With r²SCAN, we obtain for an isolated 1.17 nm thick (010) slab of nickel monosilicide (NiSi) in Pnma (thickness: 7 atomic layers, adsorbate: N (ordered, top side only), coverage: 3.5 atoms/nm²) a N height above the topmost atom of the film of 0.42 Å, a shortest N(ads)–Si interatomic distance of 1.73 Å and a shortest N(ads)–Ni interatomic distance of 2.06 Å. Calculations on a zero-bias junction of w-Al₀.₇₅Sc₀.₂₅N(0001) with Zr-terminated ZrN(111) on both sides (8-cation-layer film, minority cations ordered in zigzag chains, rocksalt ZrN electrodes strained to the film lattice, monodomain with sharp interfaces, at the contact where P points toward the electrode) with r²SCAN+rVV10 (remark: not checked against measurements) yield a d(outermost film cations–first electrode plane) of 2.46 Å, an interface-plane rumpling on the electrode side of 0.09 Å, a Bader charge summed over the near half of the electrode, per interface area of 2.80 e/nm², a Bader atomic charge averaged over the film's outermost N atoms of -2.28 e and a Δz_max of the film's N beyond its outermost cations of -0.39 Å. With HSE06 on r²SCAN+rVV10 geometries, we obtain for the 180° domain wall on (11-20) in wurtzite Ga0.500Sc0.500N (the armchair inversion boundary, one random arrangement of 240 sites) (remark: not checked against measurements) a domain wall energy of 175 mJ/m² and a mean DW migration barrier, planar wall, per step of 104 mJ/m². With rev-vdW-DF2, we obtain for RuO4 adsorbed on bare RuAl(110) (coverage 1.00 per nm², intact) (remark: partly dissociated, with a bond stretched by over 18%; at best metastable, as a reacted form is lower in r2SCAN+rVV10) a min. d(Ru–Al), adsorbate Ru to surface Al of 2.35 Å. With harmonic transition-state theory on RPBE//rev-vdW-DF2, we obtain for the reaction H2O* → OH* + H* on Ru(10-15) precovered with 13.3 O per nm² (1.35 nm² cell) (remark: the layer rearranges into a higher form than its reference, and a lower one may exist; the barrier may be too high, as the path starts above the reactants' lowest state; the search may have missed a lower arrangement of the layer) a base-10 logarithm of the per-site reverse rate constant in s⁻¹ at 300 °C and unit coverages of 10.0. With ωB97M-V//ωB97X-D3(BJ), we obtain for cleavage of the GaCl(NH₂)–NH₂ bond in gas-phase GaCl(NH₂)₂ (remark: not checked against measurements) a ΔE_diss(0 K) of 3.76 eV. With r²SCAN-D4//PBE0-D3(BJ), we obtain for the gas-phase reaction SiH3OH → SiH2O + H2 (remark: the same calculation in ωB97M-V missed its lab check on main-group barriers) an Eyring activation enthalpy at 298 K (single step) of 255.0 kJ mol⁻¹. With r²SCAN + Landauer transport, we obtain for sulfur interstitial at the Σ75 asymmetric grain boundary (3 4̄ 0)/(2 1̄1 10) in face-centered cubic copper, misorientation angle 52.2° (62 sites prescreened with a machine-learned potential, this one at rank 33 from the most stable, 1.04 solute atoms per square nanometre) (remark: this method missed its lab check on pure metals' clean boundaries; the solute changed the boundary's structure) an impurity-induced excess boundary resistance (resistance × area) of 0.109 fΩ m², a specific resistance of 0.305 fΩ m², a mean electron reflectance of 26.3 % and a Landauer conductance divided by cross-sectional area of 0.8613 ×10¹⁵ S/m². With HSE06, we obtain for an O-vacancy defect near the SiO₂–4H-SiC(11̄00) interface (4.6 Å deep in the a-SiO₂ layer measured from interface 2, bonded to 2 Si) (remark: one site in one model; one charge is only metastable; this method missed its lab check) a vertical transition level for charge -1 to 0 above the VBM of 4H-SiC of 2.11 eV, a structural relaxation energy after vertical charging, q = -1 to q = 0 of 1.31 eV and a mass-weighted displacement ΔQ between charge states 0 and -1 of 8.1 amu^½ Å. Calculations on wurtzite-type AlN substituted with calcium on 6.25% of the cation sites and compensating nitrogen vacancies on 2.08% of the nitrogen sites (0 GPa, Al₄₅Ca₃N₄₇ quasirandom supercell, single configuration, one polar domain) with HSE06 (remark: the same calculation in r2SCAN+rVV10 missed its lab check) yield a piezo coefficient d33 of 9.5 pm/V, a piezo coefficient d31 of -2.5 pm/V, a piezo coefficient d15 of -3.2 pm/V and a clamped-film piezoelectric coefficient d33,f along c of 8.00 pm/V. With LAK, we obtain for B2 AlPd in Pm3̄m (r2SCAN-optimized geometry) a ballistic-limit conductance per cross-sectional area, current crossing the (001) plane of 0.905 ×10¹⁵ S/m², a ballistic-limit conductance per cross-sectional area, current crossing the (110) plane of 0.920 ×10¹⁵ S/m² and a ballistic-limit conductance per cross-sectional area, current crossing the (111) plane of 0.951 ×10¹⁵ S/m². With r²SCAN+rVV10, we obtain for a single Ni adatom on the Ag(111) surface a d_min(adatom–Ag) at the saddle point of the lowest-energy hopping path of 2.48 Å, a Δz from the clean surface's topmost atom, at the saddle point of the hop with the lowest activation energy of 1.83 Å, a Bader charge at the transition state for the most favourable hop of 0.12 e and a magnitude of the Hirshfeld atomic spin population N↑ − N↓ of the adatom at the easiest hop's saddle point of 1.11 μB. With HSE06+D3(BJ), we obtain for an O vacancy with added N near the interface of amorphous HfO2 on monolayer WSe2 (2.0 Å into the amorphous HfO2 from interface 1) (remark: one site in one model; includes a wider rearrangement of the stack; this method missed its lab check) an E_t − E_V (+1/-1, ML WSe₂) of 0.22 eV. Calculations on the reaction Ir(hfac)(CO)2* + O* → Ir(CO)2* + CF3C(O)2CHC(CF3)O* on Ir(211) (hfac: hexafluoroacetylacetonate) with harmonic transition-state theory on rev-vdW-DF2 (remark: this method missed its lab check on barriers; the path may rise further; only an estimate, as no saddle converged) yield a log10 of the site-normalized forward rate constant in s⁻¹ at unit coverages, 200 °C of -5.3, a log10 of the site-normalized forward rate constant in s⁻¹ at unit coverages, 300 °C of -1.9, a log10 of the site-normalized forward rate constant in s⁻¹ at unit coverages, 400 °C of 0.5 and a base-10 logarithm of the per-site reverse rate constant in s⁻¹ at 300 °C and unit coverages of 1.1. Calculations on CO on a Si(100)-(2×1) slab whose dimers each hold one NH₂ and one H, with all NH₂ on the same side of the row (coverage 0.85 per nm², reacted: CH2NO (with NH2 from the surface, on Si)) with RPBE-D3//r²SCAN+rVV10 (remark: not checked against measurements; other products may be lower) yield a reactive adsorption energy from the gas (negative if exothermic) of -0.70 eV. Calculations on H₂O₂ adsorbate on a fluorinated α-Al₂O₃(0001) slab, 15.3 bridging F atoms/nm² (intact molecule, surface coverage 0.73 nm^-2) with r²SCAN+rVV10 yield a net atoms-in-molecules (Bader) charge on the adsorbate of 0.01 e and an adsorbate-induced shift of the vacuum level of 0.10 eV. Calculations on the reactant complex of the gas-phase ligand exchange IrF6 + BH3 → IrHF5 + BH2F (quartet) with ωB97M-V//ωB97X-D3(BJ) (remark: not checked against measurements; strong spin-orbit coupling is left out) yield a relative enthalpy at 298 K (vs. separated reactants) of -99.9 kJ mol⁻¹. Calculations on interstitial H in amorphous In-Zn oxide (In:Zn = 1:2) (156-atom sample no. 2, Fermi level at the conduction band minimum, against ½H2) with HISS (remark: a learned potential made the glass; not checked against measurements; corrected for the glass's own relaxation) yield a lowest defect formation energy over all sites, charge state +1 of -1.19 eV. Calculations on Sb on Ga's site in β-Ga2O3 in C2/m (octahedral Ga site, neutral) with HSE06 yield an on-site force constant of Sb along the softest direction of 13.7 eV/Å², an on-site force constant of Sb along the intermediate principal axis of 16.2 eV/Å² and a maximum principal value of the onsite force-constant tensor Φ_ii of the antimony atom of 19.7 eV/Å². With ωB97M-V//ωB97X-D3(BJ), we obtain for the gas-phase dissociation MoCl3(NEtMe)⁺ → MoCl3⁺ + NEtMe (remark: not checked against measurements) a dissociation energy D_0 of 4.32 eV. With LC-ωPBE-D3(BJ)/SMD//B3LYP-D4 with no outer waters, we obtain for aqueous complex formation ([Hg(H₂O)₆]^2+ + NO₃^- = [Hg(NO₃)(H₂O)₅]^+ + H₂O) (ligand, in any protonation state: nitrate) (remark: the same calculation in ωB97M-V/SMD missed its lab check; the method's mean absolute error on like measurements is 8.8 log units) a log₁₀ K_bind (25 °C) of 0.8. Calculations on the reaction Si-H* + aniline → Si-NHPh* + H2 on Si0.5Ge0.5(100)-(2×1), with one H on each dimer atom (1.22 nm² cell, gas at 10 Pa) with transition-state theory on HSE06-D3(BJ)//r²SCAN+rVV10 (remark: r2SCAN+rVV10 missed its lab check on sticking probabilities; one random arrangement of the alloy) yield an Arrhenius activation energy of the reaction from the adsorbed state at 250 °C of 1.50 eV, a common logarithm of the forward reaction rate coefficient (per second, from the adsorbed state) at 250 °C of -2.9, a log10 k_r (reverse reaction, k_r in s⁻¹) at 250 °C of -5.6 and a log10 of the reaction probability at 250 °C of -15.2. With r²SCAN+rVV10, we obtain for Hf(OMe)4 adsorbed on amorphous SiO2 with 4.1 F per nm² (intact molecule, surface coverage 0.69 nm^-2) (remark: one small patch, and a learned potential made the glass; the surface is metastable, as it has a lower form; at best metastable, as a reacted form is lower in r2SCAN+rVV10) a min. d(Hf–O), adsorbate Hf to surface O of 2.17 Å, a min. d(O–Si), adsorbate O to surface Si of 1.74 Å, a largest Hf-O bond length change upon adsorption of 0.292 Å and a largest C-O bond length change upon adsorption of 0.050 Å. Calculations on an O interstitial (Oᵢ) in bixbyite indium(III) oxide in Ia3̄ (charge 0, atom: O with 1 O at 1.50 Å and 2 In at 2.09 to 2.16 Å, part of the defect) with r²SCAN yield a ground-state q_Bader(O) of -0.69 e and a shift in the QTAIM atomic charge of O from its value in the defect-free crystal of 0.60 e. Calculations on gaseous W(OSiH2OSiH2OSiH2OSiH2F)F5 with ωB97X-D3(BJ) yield an electric dipole moment of 3.32 D. With ωB97M-V//PBE0-D3(BJ), we obtain for gaseous PtBr2 (remark: spin-orbit coupling is treated only roughly) a broken-symmetry (BS) singlet energy referenced to the triplet of 25.1 kJ mol⁻¹. Calculations on an O vacancy with added NH near the interface of amorphous Al2O3 on bixbyite In2O3(001) (located in bixbyite-type In₂O₃ at a distance of 0.0 Å from interface 1) with HISS (remark: one site in one model; not checked against measurements) yield a passivation reaction energy (negative if exothermic) exchanging atoms with N2 molecules and H2 molecules (Fermi level at mid-gap of bixbyite In2O3) of 0.11 eV and a passivation reaction energy (negative if exothermic) from NH3, releasing H2 (Fermi level at mid-gap of bixbyite In2O3) of 1.34 eV. Calculations on the reaction MoO2Br2(g) + H2(g) → Mo(s) + O2(g) + 2 HBr(g) with r²SCAN+rVV10//rev-vdW-DF2 (remark: this method missed its lab check, putting depositions too far uphill) yield a ΔE_elec of reaction of 5.43 eV, a free energy of reaction, ΔG_r, at 200 °C and a partial pressure of 1 bar for each gas of 4.74 eV, a free energy of reaction, ΔG_r, at 300 °C and a partial pressure of 1 bar for each gas of 4.61 eV and a free energy of reaction, ΔG_r, at 400 °C and a partial pressure of 1 bar for each gas of 4.48 eV. Calculations on a Ga vacancy (V_Ga) in gallium arsenide (GaAs) (charge -2, spin 1/2, about C3v symmetry, nucleus: As with 4 Ga at 2.45 to 2.48 Å, 4.03 Å from the atom with the most spin, mean of 3 alike) with PBEsol on HSE06 geometries (remark: sensitive to the k-mesh) yield a quadrupole coupling constant e²qQ/h of ⁷⁵As of 6.31 MHz and a net unpaired spin inside the atomic Voronoi polyhedron of 0.040 electrons. Calculations on the NH₃-promoted aqueous-phase hydrolysis of the In-As linkage in the In(OH)₂(H₂O)-AsH₂ cluster representing InAs (3 additional explicit H₂O, etchant at 1 mol L⁻¹, path starting with binding of the new group at the metal center) with B3LYP-D4/C-PCM (remark: this method missed its lab check; the metal has fewer neighbors than in many solids, so may react far more easily than its film; the metal may hold too few waters; ωB97M-V's barriers on metals are below measured ones) yield a free-energy increase ΔG at 25 °C between the two states identified by ωB97M-V as setting the barrier of 110.7 kJ mol⁻¹. With rev-vdW-DF2, we obtain for the elementary step CH₂NH₂* → CH₂* + NH₂* over silicon-terminated ZrSi₂(021) indexed with c < a < b (remark: not checked against measurements) an energy of reaction with all species adsorbed separately of -0.83 eV. With PBEsol ΔSCF on r²SCAN geometries, we obtain for a H interstitial next to a H interstitial (Hᵢ–Hᵢ) in calcium fluoride (CaF₂) in Fm3̄m (charge 0, atom: Ca with 8 F at 2.34 to 2.38 Å and 1 H at 2.55 Å, 2.5 Å from the defect) (remark: such values missed their lab check, which had only other elements) a binding-energy shift of the Ca 2p photoemission peak from its position in the defect-free material of 0.09 eV.